First-principles data

Ga2AlAsSb2 (space group Imm2), (100) surface, 8.5 Å film by DFT (PBEsol) → mean distance to the nearest neighbour 2.550 Å, distance between the film's outermost nuclei 7.023 Å, shortest distance between two atoms 2.435 Å
tetragonal NbP (niobium monophosphide) (space group I41md), (100) surface, 8.4 Å thin film by DFT (PBE) → mean distance to the nearest neighbour 2.473 Å, distance between the film's outermost nuclei 6.644 Å, shortest distance between two atoms 2.395 Å
monoclinic CoNiBr4 (space group P2/m), two-dimensional crystal, 1-layer slab by rev-vdW-DF2 → mean distance to the nearest neighbour 2.536 Å, height between the outermost atoms 2.897 Å, lattice constant a 3.605 Å, lattice constant b 6.356 Å
(001) beta-manganese monoboride surface, 6.2 Å thin film by DFT (PBE) → mean distance to the nearest neighbour 1.923 Å, distance between the film's outermost nuclei 4.976 Å, shortest distance between two atoms 1.703 Å
(110) B2 TiOs surface, 10.8 Å thin film by DFT (PBEsol) → mean distance to the nearest neighbour 2.598 Å, distance between the film's outermost nuclei 8.705 Å, shortest distance between two atoms 2.525 Å
(001) triclinic ruthenium tetraphosphide surface, 4.7 Å thin film by DFT (PBE) → mean distance to the nearest neighbour 2.238 Å, distance between the film's outermost nuclei 4.049 Å, shortest distance between two atoms 2.209 Å
(10-10) hexagonal Ti2Ga surface (space group P63/mmc), 15.5 Å thin film by DFT (PBEsol) → mean distance to the nearest neighbour 2.599 Å, distance between the film's outermost nuclei 14.28 Å, shortest distance between two atoms 2.556 Å
(111) cubic CoAl3 surface (space group Pm-3m), 6.5 Å thin film by DFT (PBEsol) → mean distance to the nearest neighbour 2.582 Å, distance between the film's outermost nuclei 4.566 Å, shortest distance between two atoms 2.512 Å
(001) CrB-type strontium monosilicide surface, 6.1 Å thin film by DFT (PBE) → mean distance to the nearest neighbour 2.818 Å, distance between the film's outermost nuclei 4.441 Å, shortest distance between two atoms 2.377 Å
In (space group Im-3m), (111) surface, 9.7 Å film by DFT (PBEsol) (remark: doubtful: the k-mesh, or the interpolation on it, may be too coarse) → mean distance to the nearest neighbour 3.085 Å, distance between the film's outermost nuclei 7.586 Å, shortest distance between two atoms 3.074 Å
(11-20) WC-type niobium(III) nitride surface, 7.3 Å thin film by DFT-LDA → mean distance to the nearest neighbour 2.119 Å, distance between the film's outermost nuclei 5.654 Å, shortest distance between two atoms 2.032 Å
(11-20) hexagonal ordered Ta0.5Nb0.5C surface (space group P-6m2), 6.0 Å thin film by DFT (PBEsol) → mean distance to the nearest neighbour 2.100 Å, distance between the film's outermost nuclei 4.412 Å, shortest distance between two atoms 2.027 Å
(110) beta-molybdenum digermanide surface, 9.4 Å thin film by DFT (PBE) → mean distance to the nearest neighbour 2.614 Å, distance between the film's outermost nuclei 7.202 Å, shortest distance between two atoms 2.579 Å
(001) orthorhombic ZnBi surface (space group Pbca), 12.7 Å thin film by DFT (PBE) → mean distance to the nearest neighbour 2.694 Å, distance between the film's outermost nuclei 10.60 Å, shortest distance between two atoms 2.587 Å
ordered HfS0.75Te1.25, two-dimensional crystal by DFT (PBE) → mean distance to the nearest neighbour 2.676 Å, height between the outermost atoms 3.959 Å, lattice constant a 3.827 Å, lattice constant b 13.29 Å, mean distance from Te to its 3 nearest neighbours 2.901 Å
(001) orthorhombic WMo2 surface (space group Fmmm), 6.6 Å thin film by DFT (PBEsol) → mean distance to the nearest neighbour 2.654 Å, distance between the film's outermost nuclei 4.282 Å, shortest distance between two atoms 2.654 Å
(010) orthorhombic TiMo surface (space group Cmmm), 18.4 Å thin film by DFT-LDA → mean distance to the nearest neighbour 2.613 Å, distance between the film's outermost nuclei 16.07 Å, shortest distance between two atoms 2.611 Å
NaC (space group I41/acd), (110) surface, 4.7 Å film by DFT (PBEsol) → mean distance to the nearest neighbour 1.874 Å, distance between the film's outermost nuclei 3.259 Å, shortest distance between two atoms 1.262 Å
rhombohedral C (carbon) (space group R-3m), two-dimensional crystal, 4 ML by rVV10 → mean distance to the nearest neighbour 1.426 Å, height between the outermost atoms 10.57 Å, mean spacing of the layers 3.525 Å
(100) monoclinic ordered NiGe0.5Si0.5 surface (space group P21), 9.1 Å thin film by DFT-LDA → mean distance to the nearest neighbour 2.305 Å, distance between the film's outermost nuclei 7.991 Å, shortest distance between two atoms 2.222 Å
w-BN (space group P63mc), (11-20) surface, 5.1 Å film by DFT-LDA → mean distance to the nearest neighbour 1.454 Å, distance between the film's outermost nuclei 3.684 Å, shortest distance between two atoms 1.407 Å
(100) tetragonal InAg3 surface (space group I4/mmm), 4.2 Å thin film by DFT (PBE) → mean distance to the nearest neighbour 2.914 Å, distance between the film's outermost nuclei 2.518 Å, shortest distance between two atoms 2.890 Å
monoclinic AlSe (aluminium monoselenide) (space group C2/m), two-dimensional crystal, 4 ML by r2SCAN+D3(BJ) → mean distance to the nearest neighbour 2.449 Å, height between the outermost atoms 19.69 Å, mean spacing of the layers 5.513 Å
Fe8S4Te3Se, two-dimensional crystal by DFT (PBEsol) → mean distance to the nearest neighbour 2.208 Å, height between the outermost atoms 2.753 Å, lattice constant a 7.303 Å, mean distance from Se to its 4 nearest neighbours 2.292 Å, mean distance from Te to its 4 nearest neighbours 2.456 Å